DFT results

When the tungsten interstitial (W<sub>i</sub>) in baddeleyite-type HfO<sub>2</sub> (charge -1, spin 1/2, about C1 symmetry, nucleus: O with 3 Hf at 2.10 to 2.17 Å and 1 W at 2.17 Å, 2.17 Å from the atom with the most spin) is calculated with HSE06, the ¹⁷O A-tensor eigenvalue of smallest magnitude is 0.90 MHz, the oxygen-17 hyperfine interaction tensor eigenvalue with the middle absolute value is -1.55 MHz, the ¹⁷O HFC principal value A<sub>ii</sub> (greatest in magnitude) is -8.82 MHz and the A<sub>iso</sub>^core(¹⁷O) is 1.49 MHz.